Computed values

## the gas-phase protolysis HfFI3 + HI → HfI4 + HF
ωB97M-V//ωB97X-D3(BJ) results
remark: this method missed its lab check on activation energies
enthalpy of the singlet transition state relative to the separated reactants at 298 K: 47.9 kJ mol⁻¹

## o-Hf0.5Zr0.5O2(100) on a-SiO2, Si atom (bonded to 4 O at 1.56 to 1.87 Å; 1.6 Å from the defect's centre; 4.6 Å into the amorphous SiO2 from the interface) at an O vacancy (charge +2; 5.7 Å into the amorphous SiO2 from the interface) in a stack
PBEsol ΔSCF on HSE06 geometries results
remark: atoms' shifts narrowly missed their lab check; one small model of the interface; the alloy is an ordered stand-in; includes a wider rearrangement of the stack; the frozen core made Si's shifts 12% too large in test molecules
Si 2p core-level shift with respect to the mean binding energy in the interior of a-SiO2 without the defect: 1.55 eV
initial-state contribution to the Si 2p core-level shift relative to the mean line position inside defect-free amorphous SiO2: 1.71 eV
final-state term in ΔEB(Si 2p), taking the interior mean of the defect-free amorphous SiO2 as zero: -0.16 eV

## the reaction Ti(C2H5)CpCl2* → TiCpCl2* + C2H5* on Al-terminated Al3Ti(110)
harmonic transition-state theory on r2SCAN+rVV10//rev-vdW-DF2 results
remark: the same calculation in rev-vdW-DF2 missed its lab check on barriers; a bond is so stretched that an adsorbate may be little more than its pieces; may include the slab's own magnetism; no saddle was found on the path
lg(k_fwd/s⁻¹) at 200 °C: 9.5
lg(k_fwd/s⁻¹) at 300 °C: 10.4
lg(k_fwd/s⁻¹) at 400 °C: 10.9

## clean β-Si3N4(0001) surface, C atom (in CH3; bonded to 3 H, and to Si of the surface) of reacted Pt(MeCp)Me3 (split into C9H15Pt (on N and Si) and H (on N)), coverage 0.67 per nm²
r2SCAN on r2SCAN+rVV10 geometries results
remark: the surface is metastable, as it has a lower form; other products may be lower
ground-state QTAIM charge of C: -0.78 e
Bader atomic charge q(C) in the core-hole final state, hole charge counted: -1.45 e
core-hole-induced increase in the adsorbate's Bader electron count (overestimates CT): 0.27

## a 6-layer stack of WS2 in AbA CaC AbA BcB AbA BcB stacking, sites lettered from the bottom, anions in capitals
rev-vdW-DF2 results
remark: not checked against measurements; this method probably binds layers somewhat too strongly
interlayer binding energy per interface: 22.57 meV Å⁻²

## boron phosphide (F-43m), interstitial Na at the coherent twin boundary on (111), a rotation twin, charge +1
r2SCAN (VASP) results
closest sodium–boron contact at the energetically preferred site inside the fault: 2.178 Å
distance from Na to its nearest B neighbor in the bulk-like region far from the fault: 2.095 Å

## Ni2Al3 (P-3m1)
PBEsol on r2SCAN geometries results
enthalpy of formation: -0.62 eV/atom
experiment: formation enthalpy -282.4 kJ/mol (hexagonal, 298 K)

## hydroxylated (-111) surface of monoclinic ZrO2 with 4.5 bridging OH groups per nm², C atom (bonded to 3 H and C; one of 3 alike) of intact adsorbed dicobalt hexacarbonyl tert-butylacetylene, coverage 0.75 per nm²
HSE06 ΔSCF on r2SCAN+rVV10 geometries results
remark: its lab check passed, but had no case like this; at best metastable, as a reacted form is lower; less sure, as electrons probably drifted into a level that the hole pulls down
C 1s BE (vs. E_vac of the adsorbate-free surface, one-point calibration to experiment): 289.69 eV

## Al(N(CH3)2)3 adsorbed on Al-terminated θ-CuAl2(001) precovered with 2.2 Me-amd per nm², 1.83 nm² cell, Me-amd: N,N'-dimethylacetamidinate
optB88-vdW//rev-vdW-DF2 results
remark: the same calculation in rev-vdW-DF2 missed its lab check on clean surfaces; the layer rearranges into a higher form than its reference, and a lower one may exist; the layer has a lower arrangement that the search missed
E_ads (negative if bound): -2.15 eV
ΔΔE_ads vs. clean surface (positive = weaker binding): 0.65 eV

## oxidation of the Ge–Si bond in the SiGe cluster model Ge(SiH3)3-SiH3 by HO2⁻ in water, 3 further explicit waters, etchant at 1 mol/L, multistep oxidation
ωB97M-V/SMD//B3LYP-D4 results
remark: this method missed its lab check; a lower path may exist; ωB97M-V's barriers for Ge and SiGe are far above those from measured etch rates
gas-phase electronic contribution to ΔG‡ at 25 °C: 60.9 kJ mol⁻¹
solvation part of ΔG_act (continuum model, T = 25 °C): -15.2 kJ mol⁻¹
ΔZPE term of the free-energy barrier ΔG‡ at 25 °C: -8.3 kJ mol⁻¹
ΔH‡_thermal (25 °C, excl. ZPE): 2.0 kJ mol⁻¹
entropic component of the activation free energy (−TΔS, 25 °C): -5.6 kJ mol⁻¹

## gaseous PdCl2(tmeda), name: dichloro(tetramethylethylenediamine)palladium
ωB97X-D3(BJ) results
Hirshfeld charge of the palladium atom: 0.58 e
Hirshfeld partial charge on each chlorine atom: -0.43 e
Hirshfeld charge on the tetramethylethylenediamine ligand: 0.27 e

## protolytic elimination of HCl from SnCl4 + PH3 to form Sn(PH2)Cl3 in the gas phase
ωB97X-D3(BJ) results
activation entropy at 298 K and 1 bar relative to the separated reactants on the singlet surface: -126.7 J/(mol K)
ΔZPVE from the separated reactants to the singlet TS: -2.2 kJ mol⁻¹

## Co (Fm-3m), solute Sn on the (111) surface, unreconstructed, with the B step (close-packed, with a triangular microfacet), on the vicinal (332) surface with terraces 11.3 Å wide, one Sn per 7.3 Å of step, with Sn as an adatom on the terrace, in an fcc hollow
GGA-PBEsol results
vertical distance above the unrelaxed terrace plane: 2.08 Å
closest Sn-Co contact: 2.56 Å

## InGaZnO4 (R3m) with Zr on 4% of the Zn sites (4.9×10²⁰ cm⁻³), crystal with Ga and Zn in separate layers, periodic array of neutral dopants, at the undoped r2SCAN lattice, no spin-orbit coupling
r²SCAN results
remark: not checked against measurements
free electrons per dopant: 2

## CH3 adsorbed on Mo(110) precovered with 8.9 Cl per nm², 1.12 nm² cell
rev-vdW-DF2 results
remark: the layer rearranges into a higher form than its reference, and a lower one may exist
net Bader charge of the adsorbate: -0.41 e
ΔΦ_ads: -0.09 eV
highest harmonic wavenumber of the adsorbate: 3012 cm⁻¹

## amorphous-phase HfF4, reaction HfH3* + F* + H2(g) → HfH4* + HF(g) at a top Hf atom (originally bonded to 6 F), 1.39 nm² cell
RPBE//r2SCAN+rVV10 results
remark: not checked against measurements; includes a rearrangement of the surface; one site of one small amorphous model
energy change on ligand uptake: 2.10 eV